Calculated properties

| Compound | System | Theory | Remark | Result |
|---|---|---|---|---|
| adsorbed Sc(CH₃NCH₂) on Sc–Si-terminated ScSi(010) (lattice constants ordered c < a < b) | - | r²SCAN+rVV10//rev-vdW-DF2 | the same calculation in rev-vdW-DF2 missed its lab check | formation energy (against Sc(s), CH4(g), NH3(g) and H2(g)) 1.28 eV |
| H_i near the HfO₂/InAs(001) interface with In termination | 1.3 Å into the InAs from interface 1, the upper cation-terminated (001) face of InAs against HfO2, bonded to 1 O at charge +1, bonded to 1 O at charge -1, Fermi level at the VBM of InAs, against H2 molecules | r²SCAN | one site in one model; the H stays a proton, with its electrons on the stack's own atoms; its depth differs with its charge; not checked against measurements | formation energy (charge -1) 0.52 eV |
| adsorbed SiFI₂ on Si-terminated Mo₅Si₃(110) | - | optB88-vdW//rev-vdW-DF2 | the same calculation in rev-vdW-DF2 missed its lab check | formation energy (against HF(g), SiH4(g), HI(g) and H2(g)) -4.12 eV |
| atomic N adsorbed on Ru(0001) precovered with 2.9 CH2CHCH2 per nm² | 1.02 nm² cell | optB88-vdW//rev-vdW-DF2 | the same calculation in rev-vdW-DF2 missed its lab check on clean surfaces | formation energy (against NH3(g) and H2(g)) -0.33 eV; change in adsorption energy from the clean surface (positive if weaker) 0.04 eV |
| Al(CH3CH(CH2)CH3)(acac) adsorbed on Al/Ru-terminated RuAl(110) | acac: acetylacetonate | RPBE//rev-vdW-DF2 | the same calculation in rev-vdW-DF2 missed its lab check | formation energy (against Al(s), CH4(g), H2O(g) and H2(g)) 7.71 eV |
| adsorbed CH₃N(CH)CH₂ on Al-terminated Ni₂Al₃(101̄1) | - | rev-vdW-DF2 | this method missed its lab check | formation energy (against CH4(g), NH3(g) and H2(g)) 2.07 eV |
| CH₂OH on Ir(111) in the presence of preadsorbed Cp (1.9 × 10¹⁴ cm⁻²) | 1.61 nm² cell | r²SCAN+rVV10//rev-vdW-DF2 | the same calculation in rev-vdW-DF2 missed its lab check on clean surfaces; the layer has a lower arrangement that the search missed | formation energy (against CH4(g), H2O(g) and H2(g)) 0.87 eV |
| C_i near the a-Al₂O₃/a-InGaZn₄O₇ interface | 1.3 Å into the amorphous Al2O3 from interface 2, bonded to 2 O + 1 Zn at charge +2, bonded to 1 Al + 1 In + 2 O at charge 0, Fermi level at the VBM of amorphous InGaZn4O7, against graphite | HSE06 | one site in one model; includes a wider rearrangement of the stack; not converged with the cell's size; not checked against measurements | formation energy (charge +1) 1.55 eV; formation energy (charge 0) 4.05 eV |
| atomic Si adsorbed on Si-terminated NiSi2(111) precovered with 5.2 CH3 per nm² | 1.15 nm² cell | RPBE//rev-vdW-DF2 | the same calculation in rev-vdW-DF2 missed its lab check on clean surfaces | formation energy (against SiH4(g) and H2(g)) 0.33 eV; change in adsorption energy from the clean surface (positive if weaker) 0.31 eV |
| SiH₃SiH₂ on Si-terminated TaSi₂(101̄2) with 7.9 Br atoms per nm² preadsorbed | 1.53 nm² cell | RPBE//rev-vdW-DF2 | the same calculation in rev-vdW-DF2 missed its lab check on clean surfaces; the surface itself rearranges; an adsorbed state may be short-lived; the layer has a lower arrangement that the search missed; may include a further rebuilding of the surface | formation energy (against SiH4(g) and H2(g)) 1.71 eV |
| interstitial H near the interface of ZrO2/SiO2 on Si(001) | 1.3 Å into the amorphous SiO2 from interface 1, the upper (001) face of Si against SiO2, bonded to 1 O at charge +1, bonded to 1 Si at charge -1, Fermi level at the VBM of Si, against H2 molecules | HISS | one site in one model; its rebonding leaves an atom further out short of a bond; not checked against measurements | formation energy (charge 0) 1.20 eV |
| a P vacancy near the interface of pseudomorphic In0.5Ga0.5As on InP(001) | 8.2 Å into the InP from interface 1, at a site bonded to 4 In, Fermi level at the VBM of In0.5Ga0.5As, against black P | HSE06 | one site in one model; not checked against measurements | formation energy (charge +1) 2.40 eV; formation energy (charge 0) 3.08 eV; formation energy (charge -1) 3.57 eV |
| RhOCp adsorbed on Rh(100) | - | r²SCAN+rVV10//rev-vdW-DF2 | the same calculation in rev-vdW-DF2 missed its lab check; a bond is so stretched that an adsorbate may be little more than its pieces | formation energy (against Rh(s), CH4(g), H2O(g) and H2(g)) 5.02 eV |
| O-site Cl dopant in amorphous InGaZnO (In/Ga/Zn = 2/3/1) | at an O site originally bonded to Ga at 1.88 Å, Ga at 2.02 Å, Zn at 2.12 Å, In at 2.22 Å, Fermi level at the conduction band minimum, against ½Cl2 and ½O2 | DD-PBE0 | a learned potential made the glass; not checked against measurements; one site in one model; includes a lasting rearrangement of the glass | formation energy (charge +1) 2.59 eV |
| SiH3SiH2SiH2 adsorbed on Si-terminated IrSi(011) (axes b < a < c) precovered with 7.6 Si per nm² | 1.57 nm² cell | optB88-vdW//rev-vdW-DF2 | the same calculation in rev-vdW-DF2 missed its lab check on clean surfaces | formation energy (against SiH4(g) and H2(g)) -0.97 eV |
| CH3COH adsorbed on Pt(111) | - | rev-vdW-DF2 | this method missed its lab check | formation energy (against CH4(g), H2O(g) and H2(g)) 1.20 eV |
| Cl on O's site in amorphous In-Ga-Zn oxide (In:Ga:Zn = 1:4:1) | at an O site originally bonded to Ga at 1.85 Å, Ga at 1.90 Å, Ga at 2.13 Å, Zn at 2.20 Å, Fermi level at the conduction band minimum, against ½Cl2 and ½O2 | DD-PBE0 | a learned potential made the glass; not checked against measurements; one site in one model | formation energy (charge +1) 3.41 eV; formation energy (charge -1) 2.82 eV |
| tin on the indium site near the interface of a-HfO₂ on a-In₃GaZn₂O₈ | 2.4 Å into the amorphous In3GaZn2O8 from interface 2, at a site bonded to 6 O, Fermi level at the VBM of amorphous In3GaZn2O8, against grey Sn and tetragonal In | HISS | one site in one model; a hybrid's energy for a metal is a doubtful reference; not checked against measurements | formation energy (charge +1) -2.96 eV |
| atomic H adsorbed on Al-terminated θ-CuAl2(001) precovered with 2.2 hfac per nm² | 1.83 nm² cell, hfac: hexafluoroacetylacetonate | optB88-vdW//rev-vdW-DF2 | the same calculation in rev-vdW-DF2 missed its lab check on clean surfaces; the layer rearranges into a lower form than its reference; the search may have missed a lower arrangement of the layer | formation energy (against H2(g)) -0.18 eV |
| H_i near the a-La₂O₃/a-SiO₂ interface | 3.5 Å into the amorphous SiO2 from interface 2, bonded to 1 O at charge +1, bonded to 1 Si at charge -1, Fermi level at the VBM of amorphous La2O3, against H2 molecules | r²SCAN | one site in one model; not converged with the cell's size; its depth differs with its charge; not checked against measurements | formation energy (charge +1) -2.16 eV; formation energy (charge -1) 2.63 eV |
| CH3CH2O adsorbed on Mo(110) precovered with 1.7 PhEt per nm² | 1.75 nm² cell, PhEt: ethylbenzene | r²SCAN+rVV10//rev-vdW-DF2 | the same calculation in rev-vdW-DF2 missed its lab check on clean surfaces; the search may have missed a lower arrangement of the layer | formation energy (against CH4(g), H2O(g) and H2(g)) 0.11 eV |
| amorphous gallium zinc oxide (Ga:Zn = 2:1 in atomic ratio) with interstitial fluorine | at a site where it rests at charge -1 as a fluoride ion, with F bonded to Ga at 1.89 Å, Zn at 2.16 Å, Fermi level at the conduction band minimum, against ½F2 | DD-PBE0 | a learned potential made the glass; not checked against measurements; one site in one model | formation energy (charge -1) -3.91 eV |
| interstitial H in amorphous In-W oxide (In:W = 5:1) | mean over 12 sites with 3 In around the hydroxyl's O, Fermi level at the conduction band minimum, against ½H2 | HSE06 | a learned potential made the glass; not checked against measurements; single trapped electrons weren't searched, and may be lower in hybrids | formation energy (charge +1) -0.60 eV |
| V_O defect in the interface region of a-ZrO₂ on a-Al₂O₃ | 4.1 Å into the amorphous Al2O3 from interface 1, at a site bonded to 3 Al, Fermi level at the VBM of amorphous ZrO2, against O2 molecules | r²SCAN | one site in one model; includes a wider rearrangement of the stack; not converged with the cell's size; not checked against measurements | formation energy (charge +1) 3.36 eV; formation energy (charge 0) 6.98 eV |
| Ga on As's site near the interface of Al2O3 on cation-terminated In0.5Ga0.5As(001) | 2.6 Å into the In0.5Ga0.5As from interface 1, the upper cation-terminated (001) face of In0.5Ga0.5As against Al2O3, at a site bonded to 2 Ga + 2 In, Fermi level at the VBM of In0.5Ga0.5As, against α-Ga and grey As | HSE06 | one site in one model; includes a wider rearrangement of the stack; not converged with the cell's size; its depth differs with its charge; a hybrid's energy for a metal is a doubtful reference; not checked against measurements | formation energy (charge +2) 0.68 eV; formation energy (charge +1) 1.27 eV |
| N vacancy near the interface of SiO₂ deposited on the polar faces of GaN | 0.7 Å into the GaN from interface 2, the N face, (000-1), of GaN against SiO2, at a site bonded to 3 Ga + 1 Si, Fermi level at the VBM of GaN, against N2 molecules | HISS | one site in one model; the defect moves or rebonds away from this site; not checked against measurements | formation energy (charge +2) -0.54 eV; formation energy (charge +1) -0.03 eV |
| V_O containing one H in amorphous In_3Hf_1Zn_2O_x | mean over sites, Fermi level at the conduction band minimum, against ½O2 and ½H2 | HISS | a learned potential made the glass; not checked against measurements; some of its traps are shallow in r2SCAN, and may ionise in a larger cell; at some sites another trap is over 1 eV lower | formation energy (charge -1) 4.40 eV |
| missing N atom near the interface of a Si₂N₂O film on Si(001) | 1.4 Å into the amorphous Si2N2O from interface 1, at a site bonded to 3 Si, Fermi level at the VBM of Si, against N2 molecules | r²SCAN | one site in one model; not checked against measurements | formation energy (charge +1) 2.22 eV; formation energy (charge 0) 3.57 eV |
| N vacancy near the pseudomorphic Al₀.₅Ga₀.₅N/GaN(0001) interface | 6.1 Å into the GaN from interface 2, the N face, (000-1), of GaN against Al0.5Ga0.5N, at a site bonded to 4 Ga, Fermi level at the VBM of GaN, against N2 molecules | r²SCAN | one site in one model; not checked against measurements | formation energy (charge +3) 2.00 eV; formation energy (charge +2) 1.94 eV; formation energy (charge +1) 1.83 eV; formation energy (charge 0) 4.26 eV; formation energy (charge -1) 6.84 eV |
| Ni(CH₂CHCH₂)/SiCl-covered δ-Ni₂Si(100) (b < a < c, Ni-terminated, 8.6 SiCl/nm²) | 1.05 nm² cell | optB88-vdW//rev-vdW-DF2 | the same calculation in rev-vdW-DF2 missed its lab check on clean surfaces; the layer rearranges into a lower form than its reference | formation energy (against Ni(s), CH4(g) and H2(g)) 3.75 eV |
| O vacancy in the interfacial region between an amorphous Al₂O₃ film and the ZnO(112̄0) substrate | 5.3 Å into the amorphous Al2O3 from interface 1, at a site bonded to 3 Al, Fermi level at the VBM of ZnO, against O2 molecules | r²SCAN | one site in one model; not converged with the cell's size; not checked against measurements | formation energy (charge +1) 4.62 eV |
| atomic O adsorbed on Ru/Si-terminated CsCl-type RuSi(110) precovered with 12.3 O per nm² | 0.97 nm² cell | RPBE//rev-vdW-DF2 | the same calculation in rev-vdW-DF2 missed its lab check on clean surfaces; the surface itself rearranges; the layer rearranges into a higher form than its reference, and a lower one may exist; the layer has a lower arrangement that the search missed; the search may have missed a lower arrangement of the layer; may include a further rebuilding of the surface | formation energy (against H2O(g) and H2(g)) 0.05 eV; change in adsorption energy from the clean surface (positive if weaker) -0.21 eV |